Relaxed structures from a DFT study of S on P's site at the Ga core of the 30° Shockley partial in GaP (F-43m)

They can include metastable forms and reference structures, such as a clean host or a free molecule. Learned potentials proposed many of the starting structures, and made any amorphous part.

The defect in the dipole's cell (Ga288P287S, charge -1), relaxed in r2SCAN:
576
Lattice="20.6184 -18.908 0.9328 19.5518 18.908 -0.8187 0 0 15.4207" pbc="T T T"
P 12.017 9.042 -0.341
Ga 27.623 9.864 -0.276
P 16.532 5.893 -0.174
Ga 25.434 6.691 -0.192
P 18.742 9.034 -0.154
P 25.415 9.044 -0.199
Ga 14.259 9.821 -0.222
P 14.285 12.189 -0.196
P 21.07 2.743 -0.067
Ga 16.583 3.531 -0.111
Ga 23.281 3.536 -0.091
P 23.222 5.893 -0.143
Ga 18.76 6.674 -0.142
Ga 20.969 9.822 -0.148
P 20.978 12.181 -0.113
Ga 16.529 12.967 -0.122
Ga 23.203 12.977 -0.142
P 23.24 15.333 -0.068
Ga 14.516 0.382 0.034
Ga 21.175 0.384 0.045
P 16.59 15.328 -0.037
Ga 18.835 16.129 -0.01
P 12.334 -0.411 0.104
Ga 25.826 -2.752 0.233
Ga 12.433 -2.763 0.251
P 28.169 -6.677 0.391
Ga 10.291 -5.924 0.418
P 10.257 -3.596 0.407
P 30.426 -3.453 0.393
Ga 30.407 -5.846 0.484
P 8.072 -6.709 0.571
Ga 5.91 -2.759 0.7
Ga 32.694 -2.713 0.832
P 6.019 -0.401 0.877
Ga 3.846 0.393 0.911
P 39.622 -0.41 1.079
Ga 37.43 0.392 1.132
P 32.865 -0.365 1.241
P 4.074 2.758 1.164
Ga 6.355 3.508 1.246
P 6.394 5.886 1.333
Ga 33.17 3.617 1.452
P 33.206 5.959 1.48
Ga 8.647 6.647 1.501
P 10.975 2.687 1.641
P 30.966 2.873 1.608
Ga 28.751 6.749 1.62
P 28.744 9.089 1.627
Ga 10.894 9.851 1.561
Ga 13.192 3.515 1.736
P 13.16 5.886 1.661
P 26.558 5.91 1.723
Ga 15.394 6.672 1.739
P 15.386 9.038 1.718
Ga 24.299 9.824 1.739
P 9.077 -0.542 1.796
P 17.719 2.745 1.838
P 24.405 2.747 1.838
Ga 19.94 3.528 1.849
Ga 26.606 3.551 1.785
P 19.883 5.887 1.793
Ga 22.103 6.675 1.785
P 22.08 9.032 1.776
Ga 17.621 9.82 1.771
P 17.64 12.182 1.806
P 24.298 12.175 1.771
Ga 19.874 12.972 1.824
P 28.884 -0.398 1.887
Ga 24.53 0.388 1.938
P 19.927 15.333 1.907
Ga 22.162 16.136 1.885
P 15.617 -0.397 2.002
P 22.323 -0.406 1.971
Ga 11.162 0.336 2.023
Ga 17.83 0.387 1.975
P 18.001 -16.145 2.122
Ga 20.234 -15.349 2.094
P 20.234 -3.546 2.103
Ga 15.75 -2.753 2.117
Ga 22.455 -2.764 2.109
P 20.298 -12.987 2.169
Ga 15.872 -12.174 2.224
Ga 22.535 -12.203 2.183
P 15.871 -9.822 2.24
P 22.553 -9.84 2.207
Ga 18.093 -9.041 2.202
P 18.069 -6.685 2.181
P 24.78 -6.697 2.222
Ga 13.599 -5.895 2.246
Ga 20.292 -5.904 2.171
P 13.543 -3.542 2.191
P 26.972 -3.543 2.201
Ga 29.202 -2.722 2.243
Ga 30.936 0.612 2.247
Ga 24.791 -9.064 2.252
Ga 27.015 -5.907 2.292
P 29.281 -9.873 2.396
Ga 11.411 -9.03 2.353
P 11.384 -6.679 2.358
P 31.533 -6.671 2.446
Ga 9.16 -2.759 2.355
Ga 6.961 -5.937 2.521
P 6.975 -3.603 2.59
Ga 33.785 -5.918 2.655
P 33.838 -3.554 2.741
Ga 36.105 -2.784 2.832
Ga 7.254 0.367 2.835
P 2.758 -0.402 2.854
Ga 0.557 0.396 2.917
P 36.33 -0.423 3.04
Ga 34.143 0.356 3.137
P 7.479 2.721 3.198
P 34.249 2.749 3.326
Ga 32.095 6.743 3.419
Ga 9.761 3.435 3.486
Ga 29.878 3.701 3.548
P 9.772 5.833 3.468
P 29.86 6.023 3.536
P 12.015 9.04 3.516
Ga 12.008 6.655 3.563
Ga 14.256 9.822 3.635
Ga 27.632 9.846 3.58
P 14.349 2.734 3.701
P 27.726 2.756 3.695
Ga 16.579 3.524 3.748
P 16.527 5.887 3.682
P 23.228 5.892 3.709
Ga 18.757 6.67 3.714
Ga 25.441 6.691 3.66
P 18.74 9.031 3.701
P 25.417 9.044 3.655
Ga 20.968 9.82 3.708
P 14.279 12.193 3.663
P 20.98 12.18 3.743
Ga 16.523 12.968 3.737
Ga 23.206 12.974 3.716
Ga 27.795 0.372 3.828
P 21.074 2.742 3.784
Ga 23.284 3.533 3.762
P 16.578 15.33 3.827
P 23.248 15.334 3.794
Ga 18.822 16.129 3.847
P 18.994 -0.402 3.895
P 25.604 -0.409 3.902
Ga 14.47 0.378 3.927
Ga 21.199 0.384 3.884
P 21.334 -16.142 4.015
Ga 23.584 -15.354 4.027
P 16.893 -3.546 4.039
Ga 19.105 -2.759 4.017
P 12.25 -0.416 4.026
Ga 16.907 -15.348 4.069
P 16.966 -12.985 4.133
P 23.646 -12.988 4.113
Ga 19.192 -12.197 4.103
P 19.204 -9.835 4.126
Ga 21.433 -9.053 4.13
P 21.414 -6.693 4.107
Ga 16.949 -5.901 4.106
Ga 23.645 -5.916 4.135
P 23.589 -3.555 4.059
Ga 12.426 -2.764 4.129
Ga 25.815 -2.761 4.093
Ga 25.895 -12.215 4.18
P 12.541 -9.826 4.247
P 25.918 -9.842 4.195
Ga 14.759 -9.039 4.175
P 14.733 -6.689 4.155
P 28.171 -6.674 4.246
P 30.437 -3.45 4.241
Ga 28.162 -9.057 4.297
Ga 10.268 -5.891 4.309
Ga 30.411 -5.843 4.336
P 10.22 -3.529 4.323
P 8.066 -6.718 4.43
Ga 5.928 -2.786 4.558
Ga 32.726 -2.741 4.671
P 6.107 -0.421 4.742
Ga 31.002 0.623 4.728
Ga 3.902 0.394 4.793
P 39.587 -0.408 4.936
Ga 37.388 0.394 5.005
P 4.078 2.761 5.024
P 33.047 -0.416 5.078
Ga 6.344 3.534 5.102
P 6.39 5.902 5.19
Ga 33.185 3.615 5.269
P 33.211 5.958 5.32
P 30.988 2.871 5.42
Ga 8.645 6.653 5.358
Ga 10.893 9.853 5.416
P 10.937 2.663 5.508
P 13.147 5.868 5.519
Ga 28.751 6.745 5.489
P 28.745 9.082 5.494
Ga 13.184 3.492 5.595
Ga 26.601 3.549 5.611
P 19.887 5.888 5.647
P 26.555 5.907 5.579
Ga 15.387 6.661 5.594
Ga 22.108 6.673 5.638
P 15.381 9.029 5.572
P 22.08 9.029 5.631
Ga 17.618 9.812 5.625
Ga 24.3 9.815 5.596
P 24.293 12.166 5.632
P 29.06 -0.344 5.728
P 17.733 2.745 5.69
P 24.399 2.746 5.694
Ga 19.951 3.529 5.703
P 17.638 12.175 5.659
Ga 19.87 12.968 5.678
Ga 22.151 16.134 5.739
P 15.686 -0.409 5.82
P 22.304 -0.409 5.835
Ga 17.881 0.388 5.808
Ga 24.501 0.386 5.813
P 19.92 15.328 5.757
P 17.999 -16.143 5.982
Ga 20.232 -15.347 5.954
P 20.296 -12.985 6.025
Ga 22.533 -12.199 6.04
P 18.069 -6.687 6.035
Ga 20.291 -5.906 6.026
P 13.581 -3.571 6.027
P 20.232 -3.548 5.958
Ga 15.78 -2.765 5.962
Ga 22.452 -2.766 5.965
Ga 11.169 0.341 6.019
Ga 15.874 -12.174 6.071
P 15.873 -9.823 6.093
P 22.553 -9.835 6.062
Ga 24.793 -9.057 6.112
Ga 18.094 -9.042 6.056
P 24.786 -6.689 6.079
Ga 13.62 -5.923 6.091
Ga 27.024 -5.894 6.146
P 26.993 -3.524 6.052
Ga 29.229 -2.685 6.087
Ga 11.424 -9.076 6.187
P 11.415 -6.739 6.178
P 29.28 -9.869 6.252
P 31.529 -6.67 6.302
Ga 6.958 -5.964 6.385
Ga 9.167 -2.89 6.365
Ga 33.779 -5.915 6.519
P 6.953 -3.623 6.472
P 33.823 -3.548 6.615
Ga 36.085 -2.771 6.695
P 2.738 -0.403 6.688
Ga 0.547 0.399 6.748
Ga 7.069 0.386 6.759
P 36.258 -0.404 6.924
Ga 34.055 0.421 7.044
P 7.457 2.725 7.049
P 9.162 -0.607 7.078
P 34.235 2.787 7.186
P 9.765 5.836 7.325
Ga 32.096 6.723 7.264
Ga 9.758 3.443 7.362
Ga 29.881 3.604 7.367
P 29.876 5.953 7.383
Ga 12.006 6.654 7.42
P 12.013 9.038 7.369
Ga 27.625 9.835 7.438
P 27.707 2.772 7.541
P 16.533 5.892 7.536
Ga 25.439 6.679 7.514
P 25.415 9.032 7.513
Ga 14.256 9.817 7.489
P 14.282 12.186 7.515
Ga 27.869 0.418 7.615
P 14.374 2.735 7.552
P 21.078 2.742 7.643
Ga 16.595 3.533 7.597
Ga 23.29 3.533 7.619
P 23.226 5.89 7.567
Ga 18.762 6.673 7.567
P 18.74 9.032 7.556
Ga 20.967 9.818 7.563
P 20.971 12.176 7.599
Ga 16.525 12.964 7.587
Ga 23.195 12.966 7.574
P 25.661 -0.397 7.729
Ga 14.625 0.385 7.747
Ga 21.192 0.383 7.749
P 16.582 15.326 7.671
P 23.216 15.321 7.652
Ga 18.824 16.129 7.699
P 12.471 -0.451 7.827
P 18.99 -0.403 7.76
P 21.333 -16.141 7.872
Ga 23.582 -15.351 7.889
Ga 16.906 -15.341 7.927
P 16.899 -3.55 7.898
P 23.595 -3.547 7.912
Ga 19.109 -2.76 7.874
Ga 25.823 -2.753 7.94
P 16.963 -12.979 7.988
P 23.644 -12.986 7.968
Ga 19.191 -12.193 7.959
Ga 25.894 -12.219 8.046
P 19.204 -9.832 7.982
Ga 14.757 -9.05 8.03
Ga 21.434 -9.05 7.986
P 14.737 -6.699 8.015
P 21.417 -6.689 7.962
Ga 16.951 -5.906 7.963
Ga 23.649 -5.91 7.99
Ga 12.494 -2.816 7.971
P 12.54 -9.842 8.105
P 25.917 -9.845 8.055
P 28.167 -6.675 8.103
Ga 10.324 -6.059 8.146
P 30.422 -3.453 8.099
Ga 28.16 -9.058 8.154
Ga 30.406 -5.845 8.193
P 10.348 -3.751 8.155
P 8.075 -6.738 8.289
Ga 5.877 -2.783 8.424
Ga 32.688 -2.713 8.537
P 5.925 -0.417 8.624
Ga 3.772 0.408 8.669
P 39.604 -0.41 8.776
Ga 37.417 0.395 8.83
P 32.866 -0.359 8.943
P 4.061 2.763 8.888
Ga 6.345 3.508 8.982
Ga 33.177 3.618 9.138
P 6.389 5.883 9.054
P 33.206 5.959 9.181
Ga 8.643 6.648 9.222
P 10.989 2.682 9.345
P 30.962 2.892 9.307
Ga 28.757 6.729 9.319
P 28.75 9.068 9.345
Ga 10.892 9.851 9.272
P 9.224 -0.619 9.366
Ga 13.213 3.516 9.445
P 13.162 5.884 9.37
P 26.56 5.902 9.437
Ga 15.397 6.671 9.449
P 15.384 9.036 9.429
Ga 24.302 9.822 9.449
P 17.733 2.746 9.546
Ga 26.615 3.545 9.484
P 19.888 5.89 9.502
Ga 22.107 6.677 9.493
P 22.082 9.033 9.486
Ga 17.619 9.817 9.482
P 17.634 12.179 9.517
P 24.302 12.174 9.482
Ga 19.865 12.968 9.536
P 28.881 -0.396 9.592
Ga 24.532 0.386 9.647
P 24.412 2.745 9.554
Ga 19.95 3.532 9.557
P 19.907 15.327 9.617
Ga 22.135 16.131 9.603
P 15.698 -0.407 9.704
P 22.325 -0.405 9.685
Ga 11.323 0.349 9.699
Ga 17.887 0.39 9.682
P 17.998 -16.143 9.836
Ga 20.23 -15.345 9.811
P 20.236 -3.545 9.816
Ga 15.791 -2.765 9.824
Ga 22.457 -2.763 9.82
P 20.294 -12.983 9.88
Ga 15.873 -12.175 9.928
Ga 22.532 -12.2 9.897
P 22.55 -9.837 9.919
Ga 18.094 -9.042 9.912
P 18.07 -6.686 9.894
P 24.778 -6.695 9.936
Ga 20.293 -5.904 9.882
P 13.597 -3.577 9.902
P 26.97 -3.54 9.911
Ga 29.202 -2.721 9.95
Ga 30.931 0.636 9.902
P 15.871 -9.824 9.952
Ga 24.79 -9.062 9.97
Ga 13.626 -5.929 9.953
Ga 27.014 -5.905 10.004
Ga 9.216 -2.907 10.034
P 29.279 -9.872 10.108
Ga 11.433 -9.097 10.059
P 11.431 -6.769 10.068
P 31.531 -6.671 10.156
Ga 6.968 -5.943 10.234
P 6.982 -3.599 10.3
Ga 33.783 -5.917 10.365
P 33.833 -3.549 10.449
Ga 36.102 -2.785 10.542
Ga 7.237 0.32 10.508
P 2.676 -0.409 10.57
Ga 0.5 0.401 10.626
P 36.329 -0.422 10.747
Ga 34.143 0.348 10.841
P 7.516 2.675 10.894
P 34.237 2.744 11.027
Ga 32.106 6.738 11.124
Ga 9.796 3.424 11.216
Ga 29.847 3.715 11.193
P 9.778 5.825 11.174
P 12.015 9.04 11.224
P 29.868 6.024 11.263
Ga 12.011 6.656 11.274
Ga 14.256 9.823 11.345
Ga 27.631 9.846 11.286
P 14.368 2.74 11.409
P 27.729 2.749 11.421
P 16.534 5.892 11.391
P 23.228 5.893 11.42
Ga 18.762 6.674 11.423
Ga 25.439 6.692 11.365
P 18.742 9.033 11.411
P 25.418 9.043 11.366
Ga 20.969 9.821 11.417
P 14.277 12.193 11.372
Ga 16.521 12.967 11.448
Ga 23.203 12.975 11.425
Ga 27.796 0.361 11.539
P 21.075 2.744 11.496
Ga 16.591 3.531 11.454
Ga 23.284 3.535 11.471
P 20.978 12.179 11.451
P 16.572 15.33 11.538
P 23.242 15.329 11.494
P 19 -0.401 11.623
P 25.603 -0.408 11.616
Ga 14.545 0.383 11.598
Ga 21.204 0.386 11.603
Ga 18.814 16.129 11.561
P 21.325 -16.14 11.731
Ga 19.111 -2.759 11.734
P 12.362 -0.425 11.67
Ga 16.907 -15.344 11.782
Ga 23.577 -15.349 11.754
P 16.961 -12.983 11.844
P 23.642 -12.985 11.826
Ga 19.19 -12.195 11.816
P 19.2 -9.834 11.84
Ga 21.431 -9.051 11.843
P 21.412 -6.69 11.821
Ga 16.953 -5.902 11.823
Ga 23.644 -5.913 11.848
P 23.588 -3.552 11.773
P 16.901 -3.547 11.763
Ga 12.459 -2.783 11.81
Ga 25.815 -2.761 11.806
Ga 25.895 -12.225 11.906
P 25.919 -9.848 11.91
Ga 14.762 -9.043 11.891
P 14.739 -6.693 11.881
P 12.547 -9.837 11.979
Ga 28.162 -9.058 12.011
P 28.171 -6.673 11.957
Ga 10.304 -5.961 11.982
Ga 30.411 -5.844 12.048
P 10.285 -3.628 11.975
P 30.436 -3.448 11.952
P 8.078 -6.721 12.138
Ga 5.911 -2.758 12.267
Ga 32.723 -2.743 12.383
P 6.027 -0.405 12.425
Ga 30.998 0.571 12.377
Ga 3.849 0.387 12.476
P 39.567 -0.409 12.657
Ga 37.374 0.394 12.721
P 4.08 2.75 12.731
P 33.056 -0.406 12.796
Ga 6.371 3.471 12.825
P 6.4 5.861 12.898
Ga 33.253 3.631 12.981
P 33.196 5.962 13.043
S 30.985 2.899 13.135
Ga 8.649 6.64 13.069
Ga 10.892 9.85 13.127
P 9.075 -0.558 13.21
P 10.982 2.677 13.208
P 13.161 5.883 13.226
Ga 28.738 6.759 13.2
P 28.743 9.093 13.206
Ga 13.198 3.512 13.303
Ga 26.591 3.561 13.323
P 26.549 5.915 13.29
Ga 15.395 6.671 13.303
Ga 22.106 6.677 13.348
P 15.386 9.036 13.282
P 22.082 9.033 13.341
Ga 17.622 9.817 13.336
Ga 24.301 9.826 13.304
P 24.301 12.177 13.336
P 29.066 -0.326 13.447
P 17.728 2.747 13.403
P 24.396 2.747 13.406
Ga 19.946 3.531 13.414
P 19.887 5.89 13.357
P 17.64 12.178 13.369
Ga 19.872 12.97 13.388
Ga 22.156 16.135 13.445
P 15.662 -0.4 13.548
Ga 17.862 0.389 13.53
Ga 24.498 0.387 13.528
P 19.923 15.329 13.466
P 22.3 -0.407 13.555
Ga 11.16 0.317 13.574
P 17.991 -16.144 13.695
Ga 20.227 -15.345 13.668
P 20.294 -12.983 13.737
Ga 20.288 -5.905 13.741
P 13.567 -3.552 13.749
P 20.229 -3.547 13.678
Ga 15.767 -2.757 13.677
Ga 22.45 -2.765 13.68
Ga 15.876 -12.177 13.787
Ga 22.532 -12.197 13.753
P 15.866 -9.825 13.813
P 22.554 -9.832 13.773
Ga 24.795 -9.055 13.822
Ga 18.091 -9.043 13.772
P 18.065 -6.686 13.755
P 24.79 -6.685 13.789
Ga 13.612 -5.905 13.806
P 27 -3.515 13.764
Ga 29.24 -2.68 13.806
Ga 11.421 -9.057 13.912
P 11.407 -6.719 13.908
Ga 27.028 -5.889 13.858
Ga 9.172 -2.76 13.907
P 29.281 -9.878 13.96
P 31.529 -6.671 14.013
Ga 6.965 -5.929 14.086
Ga 33.779 -5.915 14.229
P 6.977 -3.594 14.157
P 33.822 -3.547 14.327
Ga 36.087 -2.773 14.409
P 2.728 -0.405 14.394
Ga 7.303 0.313 14.431
Ga 0.544 0.398 14.462
P 36.259 -0.406 14.644
Ga 34.056 0.409 14.778
P 7.506 2.688 14.772
P 34.218 2.778 14.909
P 9.778 5.833 15.03
Ga 32.099 6.744 15
Ga 9.779 3.435 15.063
P 29.877 5.977 15.089
Ga 12.011 6.659 15.127
P 27.695 2.769 15.246
Ga 29.84 3.648 15.179
Ga 27.87 0.414 15.346
P 14.361 2.741 15.264
P 25.662 -0.395 15.44
P 18.966 -0.4 15.483
P 21.337 -16.142 15.577
Ga 23.588 -15.354 15.593
Ga 16.903 -15.342 15.638
P 16.88 -3.541 15.618
P 23.598 -3.547 15.623
Ga 19.094 -2.758 15.59
P 16.961 -12.982 15.703
P 23.647 -12.989 15.675
Ga 19.191 -12.195 15.672
Ga 25.901 -12.228 15.744
P 19.204 -9.834 15.694
Ga 21.434 -9.051 15.697
Ga 14.751 -9.035 15.748
P 14.722 -6.682 15.735
P 21.418 -6.689 15.674
Ga 16.94 -5.898 15.679
Ga 23.65 -5.909 15.7
P 25.92 -9.851 15.759
P 12.53 -9.818 15.832
Ga 28.162 -9.061 15.862
